Q: What does OFR2 give for ordered Ba0.5Sr0.5Al2S4 (C222)?
A: The electron band mass is 0.72 m₀.

Task: estimate the GGA-PBEsol result for a (11-20)-oriented surface of CsScGeBr6 (P312) (d_slab = 14.0 Å).
Answer: EA 3.6 eV

Q: What does HSE give for a (110)-oriented surface of Rb3RhH6 (Fm-3m) (d_slab = 9.1 Å)?
A: The surface energy per unit area is 0.4 J/m².

Task: estimate the DFT-LDA result for the (100) surface of Be2HgZn3S6 (C2) (5.6 Å film) (remark: doubtful: it includes the strain energy of another functional's geometry).
Answer: surface energy per unit area 0.8 J/m²